Calculated properties

Formula	Space group	System	Functional	⟨d(C–N)⟩ (2 neighbors, defect C with the smaller minimum C–N distance) [Å]	C–N bond length (3rd shortest at the defect) [Å]
beta-silicon nitride	No. 176	C_Si–C_N pair, q = +2, point group C1, approximately Cs	RPBE at r2SCAN's lattice	1.375	1.446